Calculated properties

| Crystal | System | Method | Remark | Nearest-neighbour I_ads–Ir_surf distance [Å] | Largest I-Si bond length inside the adsorbate [Å] | r(Si–H) within the adsorbate [Å] |
|---|---|---|---|---|---|---|
| SiH2I2 on the Si-terminated IrSi(011) surface (axes b < a < c) with a precoverage of 19.1 Ir per nm² | 1.57 nm² cell | rev-vdW-DF2 | it may split as it lands | 2.65 | 2.52 | 1.49 |